DFT results

a regular Al-O bond near the interface of Al2O3 on cation-terminated In0.5Ga0.5As(001), 1.3 Å into the amorphous Al2O3 from interface 1, the upper cation-terminated (001) face of In0.5Ga0.5As against Al2O3, total charge 0, reaction: among the atoms of Al-O + HCl, a step that breaks In-Cl, O-Al, Al-O and O-H and forms As-In, O-H, Al-O and Al-Cl by r²SCAN (remark: one path at one site in one model; an end point may not be fully relaxed; the path dips below its end; not checked against measurements) -> reaction energy ΔE_r (E_FS − E_IS) 1.61 eV
O_3≡Si• defect near the SiO2/Si(001) interface (model 2), 2.6 Å into the amorphous SiO2 from interface 1, total charge 0, reaction: Si-H + H2S → Si-SH + H2 by HISS (remark: one path at one site in one model; not checked against measurements) -> reaction energy ΔE_r (E_FS − E_IS) 0.19 eV
regular Al-O bond in the near-interface region of Al2O3 on the (0001) surface of GaN, 1.1 Å into the amorphous Al2O3 from interface 2, the N face, (000-1), of GaN against Al2O3, total charge 0, reaction: among the atoms of Al-O + HF, a step that breaks Al-O and O-H and forms Al-O and O-H by r²SCAN (remark: one path at one site in one model; not checked against measurements) -> reaction energy ΔE_r (E_FS − E_IS) 0.38 eV
regular Hf-O bond near the o-Hf0.5Zr0.5O2(100)/a-SiO2 interface, 0.2 Å into the orthorhombic Hf0.5Zr0.5O2 from interface 1, total charge 0, reaction: among the atoms of Hf-O + HF, a step that breaks Zr-O, Hf-O, Hf-O, Hf-O, Si-O and F-H and forms Zr-O, Hf-O, Hf-O, Si-F and O-H by r²SCAN+rVV10 (remark: one path at one site in one model; an end point may not be fully relaxed; the path dips below its end; not checked against measurements) -> reaction energy ΔE_r (E_FS − E_IS) -0.01 eV
As dangling bond (back-bonded to two Ga) near the Al2O3/As-terminated GaAs(001) interface, 0.7 Å into the GaAs from interface 1, the upper As-terminated (001) face of GaAs against Al2O3, total charge 0, reaction: As-H + H′2 → As-H′ + HH′ by r²SCAN+rVV10 (remark: one path at one site in one model; an end point may not be fully relaxed; the path dips below its end; not checked against measurements) -> reaction energy ΔE_r (E_FS − E_IS) -0.06 eV
unsaturated bond on a Si atom bonded to three other Si atoms, close to the interface of Al2O3 on Si(001), 0.9 Å into the Si from interface 1, the upper (001) face of Si against Al2O3, total charge 0, reaction: Si-H + NH3 → Si-NH2 + H2 by HISS (remark: one path at one site in one model; an end point may not be fully relaxed; the path dips below its start; not checked against measurements) -> reaction energy ΔE_r (E_FS − E_IS) -0.64 eV
a Si dangling bond (backed by two Si and one O) near the interface of HfSiO4 on Si(001), 0.6 Å into the Si from interface 2, the lower (001) face of Si against HfSiO4, total charge 0, reaction: Si-H + HF → Si-F + H2 by HISS (remark: one path at one site in one model; an end point may not be fully relaxed; the path dips below its start; not checked against measurements) -> reaction energy ΔE_r (E_FS − E_IS) -0.77 eV
O vacancy near the interface of SiO2 on the (0001) and (000-1) faces of 4H-SiC, 1.2 Å into the amorphous SiO2 from interface 2, the C face, (000-1), of 4H-SiC against SiO2, total charge 0, reaction: Si-Si + H2O → Si-OH + H-Si by r²SCAN+rVV10 (remark: one path at one site in one model; not checked against measurements) -> reaction energy ΔE_r (E_FS − E_IS) -2.28 eV
an O vacancy near the interface of SiO2 on the polar faces of GaN, 3.0 Å into the amorphous SiO2 from interface 1, the Ga face, (0001), of GaN against SiO2, total charge 0, reaction: among the atoms of Si-Si + HF, a step that breaks Ga-F, Si-Si and O-H and forms Ga-H, Si-F and Si-F by RPBE (remark: one path at one site in one model; not checked against measurements) -> reaction energy ΔE_r (E_FS − E_IS) -0.96 eV
ordinary bond between two Si atoms near the boundary between SiO2 and Si0.75Ge0.25(001) epitaxially strained to Si, 1.5 Å into the Si0.75Ge0.25 from interface 1, total charge 0, reaction: Si-Si + H2O → Si-OH + H-Si by r²SCAN (remark: one path at one site in one model; not checked against measurements) -> reaction energy ΔE_r (E_FS − E_IS) -0.03 eV
regular O site near the HfO2/Si(001) interface, 0.3 Å into the amorphous HfO2 from interface 1, the upper (001) face of Si against HfO2, total charge +1, reaction: H in a bond of the channel → H on the interface's O by HISS (remark: one path at one site in one model; not checked against measurements) -> reaction energy ΔE_r (E_FS − E_IS) 0.67 eV
Ge DB backed by three O atoms near the Ge(001)/GeO2 interface, 3.7 Å into the amorphous GeO2 from interface 2, total charge 0, reaction: Ge-H + NH3 → Ge-NH2 + H2 by r²SCAN (remark: one path at one site in one model; the bonds that change differ from those named; the products have a lower arrangement; not checked against measurements) -> reaction energy ΔE_r (E_FS − E_IS) 0.29 eV
intact O site in the near-interface region of amorphous SiO2 on β-Ga2O3(-201), 1.4 Å into the amorphous SiO2 from interface 1, total charge +1, reaction: among the atoms of O-H, a step that breaks Ga-O and O-H and forms O-H by HSE (remark: one path at one site in one model; the products have a lower arrangement; not checked against measurements) -> reaction energy ΔE_r (E_FS − E_IS) 0.51 eV
vacant O site near the amorphous HfO2/monolayer MoS2 interface, 6.1 Å into the amorphous HfO2 from interface 1, total charge +2, reaction: H in the O vacancy + H on a nearby anion → the vacancy + H2 by HISS (remark: one path at one site in one model; the reactants have a lower arrangement; the products have a lower arrangement; not checked against measurements) -> reaction energy ΔE_r (E_FS − E_IS) 0.35 eV
V_O near the Al2O3/4H-SiC(0001) interface, 0.5 Å into the amorphous Al2O3 from interface 2, the C face, (000-1), of 4H-SiC against Al2O3, total charge +1, reaction: H in the O vacancy → the vacancy + H on a nearby anion by r²SCAN (remark: one path at one site in one model; the reactants have a lower arrangement; the products have a lower arrangement; not checked against measurements) -> reaction energy ΔE_r (E_FS − E_IS) 1.96 eV
an O vacancy near the interface of amorphous SiO2 on monolayer MoS2, 4.5 Å into the amorphous SiO2 from interface 1, total charge 0, reaction: Si-Si + H2O → Si-OH + H-Si by HSE06+D3(BJ) (remark: one path at one site in one model; may include a change elsewhere in the stack; the reactants have a lower arrangement; the products have a lower arrangement; not checked against measurements) -> reaction energy ΔE_r (E_FS − E_IS) -0.53 eV